Relaxed structures from a DFT study of the etch step (*N)2Si(OH)2 + H2O(g) → (*N)Si(OH)3 + *NH (H2O breaking the Si-N back bond; once the site has reacted with 1 H2O; the site also has a dative bond to *NH2) on β-Si3N4(0001) with 6.0 OH and 6.0 NH per nm²

They can include metastable forms, forms that only their symmetry keeps from distorting, and reference structures, such as a clean host or a free molecule. Many lattices were held, and may come from another functional. Learned potentials proposed many of the starting structures, and made any amorphous part.

A slab (40 H, 60 N, 11 O and 45 Si atoms), relaxed in r2SCAN+rVV10 with the first 60 atoms held:
156
Lattice="13.1581 0 0 -6.5791 11.3953 0 0 0 25" pbc="T T F"
H 10.907 0.976 6
H 6.859 1.361 6
H 1.971 1.461 6
H 4.328 4.775 6
H 0.28 5.159 6
H 8.55 5.26 6
H -2.251 8.573 6
H 6.859 8.958 6
H 1.971 9.058 6
H 4.546 1.866 6.36
H -0.657 2.727 6.36
H 9.269 3.005 6.359
H -2.033 5.664 6.36
H 5.922 6.525 6.36
H 2.689 6.803 6.359
H 4.546 9.463 6.36
H -0.657 10.323 6.36
H -3.89 10.602 6.359
N 8.772 0 7.197
Si 10.487 0.212 7.197
Si 7.731 1.379 7.197
Si 1.52 2.207 7.197
N -0.203 2.392 7.197
N 4.609 2.426 7.197
N 8.752 2.779 7.197
N 2.193 3.798 7.197
Si 3.908 4.011 7.197
Si 1.152 5.177 7.197
Si 8.099 6.006 7.197
N -1.97 6.225 7.197
N 6.376 6.191 7.197
N 2.173 6.577 7.197
N -4.386 7.597 7.197
Si -2.672 7.809 7.197
Si 7.731 8.975 7.197
Si 1.52 9.804 7.197
N -0.203 9.989 7.197
N 4.609 10.023 7.197
N -4.406 10.375 7.197
N 4.386 0 8.649
N 10.985 1.02 8.649
N 1.97 1.372 8.649
N 6.783 1.406 8.649
Si 5.059 1.591 8.649
Si -1.152 2.42 8.649
Si 9.251 3.586 8.649
N -2.193 3.799 8.649
N 4.406 4.818 8.649
N 0.203 5.205 8.649
N 8.549 5.171 8.649
Si -1.52 5.389 8.649
Si 5.427 6.218 8.649
Si 2.672 7.384 8.649
N 4.386 7.597 8.649
N -2.173 8.617 8.649
N 1.97 8.969 8.649
N 6.782 9.003 8.649
Si 5.059 9.188 8.649
Si -1.152 10.017 8.649
Si -3.908 11.183 8.649
Si 10.492 0.193 10.095
Si 7.748 1.393 10.093
Si 1.495 2.205 10.094
N -0.226 2.394 10.095
N 4.635 2.423 10.097
N 8.764 2.797 10.101
Si 3.913 4.001 10.111
Si 1.158 5.179 10.113
Si 8.087 6.008 10.098
N -1.938 6.221 10.103
N 6.356 6.185 10.098
N 2.179 6.583 10.094
N 8.77 7.596 10.112
Si -2.666 7.8 10.097
Si 7.741 8.987 10.1
Si 1.508 9.803 10.096
N -0.215 9.993 10.095
N 4.613 10.002 10.1
N -4.379 10.374 10.094
N 2.194 11.393 10.117
N 2.196 3.79 10.166
N 1.981 1.323 11.465
N 6.812 1.427 11.547
Si 5.096 1.589 11.544
Si -1.189 2.415 11.544
N 8.56 5.202 11.542
N -2.196 8.632 11.533
N 1.944 8.963 11.546
Si -3.878 11.178 11.548
N 10.985 0.987 11.552
Si 9.25 3.628 11.559
N -2.194 3.81 11.631
N 4.382 4.807 11.582
N 0.245 5.172 11.583
Si -1.486 5.393 11.571
Si 5.427 6.211 11.568
Si 2.665 7.389 11.553
N 4.382 7.595 11.649
N 6.807 9.058 11.558
Si 5.085 9.177 11.561
Si -1.154 9.999 11.555
N 4.416 0.003 11.668
H 2.142 1.964 12.237
N 4.569 2.451 12.94
N 6.467 6.247 12.898
N -1.994 6.295 12.913
N 2.194 6.481 12.943
Si 10.462 0.207 13.011
Si 7.745 1.365 13.007
N -0.251 2.488 12.961
N 8.764 2.739 12.958
Si 8.149 6.052 13.012
Si -2.674 7.836 13.007
Si 7.729 8.987 13.038
Si 1.538 9.803 13.008
N -0.16 10.006 12.963
N 4.566 10.031 12.971
N -4.386 10.394 13.009
Si 3.955 4.047 13.07
Si 1.139 5.121 13.075
N -4.369 7.646 13.143
N 2.187 11.388 13.14
H 0.272 1.67 13.237
N 2.262 3.833 13.534
H 4.238 1.802 13.645
H 2.961 6.447 13.614
H 4.097 9.404 13.628
H -3.585 10.209 13.619
H -0.474 10.715 13.625
H 9.504 2.718 13.658
H -0.754 2.885 13.744
H -1.787 5.844 13.798
H 5.998 6.43 13.778
H 1.862 0.437 14.036
H 1.83 8.017 14.235
H -1.272 8.963 14.242
H 5.998 9.588 14.209
O 6.767 1.347 14.325
H 6.099 2.048 14.27
H 8.345 4.291 14.28
O 4.595 4.938 14.299
O 8.589 5.226 14.348
O 0.09 5.304 14.314
O -2.204 8.696 14.318
O 2.055 8.96 14.311
O 10.885 1.006 14.385
O 6.77 9.015 14.352
H 11.829 1.029 14.562
O 1.645 1.182 14.661
Si 2.033 2.743 14.847
H 0.236 4.72 15.078
H 4.367 4.556 15.158
O 3.472 2.802 15.665
O 0.841 3.315 15.835
H 3.633 2.098 16.3
H 0.431 2.681 16.43

A slab (40 H, 60 N, 11 O and 45 Si atoms), relaxed in r2SCAN+rVV10 with the first 60 atoms held:
156
Lattice="13.1581 0 0 -6.5791 11.3953 0 0 0 25" pbc="T T F"
H 10.907 0.976 6
H 6.859 1.361 6
H 1.971 1.461 6
H 4.328 4.775 6
H 0.28 5.159 6
H 8.55 5.26 6
H -2.251 8.573 6
H 6.859 8.958 6
H 1.971 9.058 6
H 4.546 1.866 6.36
H -0.657 2.727 6.36
H 9.269 3.005 6.359
H -2.033 5.664 6.36
H 5.922 6.525 6.36
H 2.689 6.803 6.359
H 4.546 9.463 6.36
H -0.657 10.323 6.36
H -3.89 10.602 6.359
N 8.772 0 7.197
Si 10.487 0.212 7.197
Si 7.731 1.379 7.197
Si 1.52 2.207 7.197
N -0.203 2.392 7.197
N 4.609 2.426 7.197
N 8.752 2.779 7.197
N 2.193 3.798 7.197
Si 3.908 4.011 7.197
Si 1.152 5.177 7.197
Si 8.099 6.006 7.197
N -1.97 6.225 7.197
N 6.376 6.191 7.197
N 2.173 6.577 7.197
N -4.386 7.597 7.197
Si -2.672 7.809 7.197
Si 7.731 8.975 7.197
Si 1.52 9.804 7.197
N -0.203 9.989 7.197
N 4.609 10.023 7.197
N -4.406 10.375 7.197
N 4.386 0 8.649
N 10.985 1.02 8.649
N 1.97 1.372 8.649
N 6.783 1.406 8.649
Si 5.059 1.591 8.649
Si -1.152 2.42 8.649
Si 9.251 3.586 8.649
N -2.193 3.799 8.649
N 4.406 4.818 8.649
N 0.203 5.205 8.649
N 8.549 5.171 8.649
Si -1.52 5.389 8.649
Si 5.427 6.218 8.649
Si 2.672 7.384 8.649
N 4.386 7.597 8.649
N -2.173 8.617 8.649
N 1.97 8.969 8.649
N 6.782 9.003 8.649
Si 5.059 9.188 8.649
Si -1.152 10.017 8.649
Si -3.908 11.183 8.649
N 8.766 0.005 10.109
Si 10.485 0.199 10.094
Si 7.737 1.397 10.097
Si 1.5 2.211 10.096
N -0.225 2.402 10.1
N 4.627 2.42 10.091
N 8.767 2.794 10.101
Si 3.916 3.997 10.106
Si 1.161 5.19 10.115
Si 8.086 6.002 10.098
N -1.943 6.205 10.109
N 6.358 6.185 10.098
N 2.184 6.593 10.098
N -4.381 7.588 10.119
Si -2.659 7.791 10.1
Si 7.745 8.98 10.095
Si 1.502 9.814 10.091
N -0.221 9.99 10.098
N 4.615 10.011 10.095
N -4.382 10.37 10.093
N 2.195 3.801 10.169
N 10.976 0.993 11.541
N 2.008 1.337 11.458
N 6.79 1.439 11.544
Si 5.068 1.579 11.547
N 8.527 5.172 11.548
Si 2.678 7.429 11.54
N 1.945 8.985 11.54
N 6.806 9.019 11.545
Si -1.171 2.393 11.565
Si 9.25 3.601 11.567
N 4.397 4.81 11.569
N 0.249 5.21 11.597
Si -1.487 5.378 11.575
Si 5.414 6.222 11.555
N 4.396 7.616 11.644
N -2.157 8.586 11.551
Si 5.09 9.204 11.561
Si -1.156 9.992 11.566
Si -3.896 11.174 11.557
N -2.185 3.798 11.668
N -2.176 11.381 11.664
H 2.179 1.947 12.252
N 4.5 2.434 12.93
N 2.223 6.561 12.943
Si 10.451 0.231 13.019
Si 7.715 1.363 13.012
N -0.284 2.324 13.012
N 8.748 2.736 12.973
Si 8.127 6.026 13.007
N -2.022 6.243 12.972
N 6.423 6.245 12.956
Si -2.691 7.834 13.023
Si 7.738 8.975 13.017
Si 1.536 9.815 13.012
N -0.166 9.995 12.975
N 4.567 10.056 12.963
N -4.423 10.35 12.957
N 8.752 0.002 13.127
H 0.489 1.687 13.143
Si 3.932 4.045 13.054
Si 1.177 5.218 13.081
N -4.385 7.605 13.141
H 4.001 1.805 13.562
H 9.522 2.615 13.632
N 2.255 3.94 13.561
H -2.512 5.621 13.619
H 2.997 6.507 13.604
H 6.136 6.988 13.598
H 4.13 9.429 13.64
H -0.473 10.714 13.634
H -0.274 3.08 13.68
H -3.788 10.449 13.743
H 5.503 5.214 14.07
H -0.645 5.918 14.071
H 11.715 1.542 14.201
H 5.968 1.942 14.209
H 8.462 4.23 14.215
O 10.851 1.094 14.338
O 6.713 1.324 14.301
O 4.622 4.847 14.313
O 8.632 5.184 14.311
O 0.135 5.373 14.332
H 1.859 8.052 14.277
O -2.218 8.672 14.337
O 6.754 8.909 14.321
H -1.303 8.987 14.258
O 2.074 8.997 14.32
H 6.057 9.584 14.284
O 2.442 1.572 14.788
Si 2.053 3.146 15.109
H 2.342 0.961 15.525
O 0.536 3.078 15.682
H 0.142 3.941 15.857
H 3.779 4.279 15.899
O 3.012 3.792 16.24
